When an isolated Al adatom on Fe(100) is calculated with RPBE, the closest Fe separation at the energetically most favourable adsorption site is 2.50 angstrom, the height h at the preferred adsorption site, above the top atom of the clean surface is 1.31 angstrom, the net Bader charge at the lowest-energy adsorption site is 0.63 e and the unsigned Hirshfeld spin moment of the adatom in its ground-state adsorption site is 0.27 Bohr magnetons.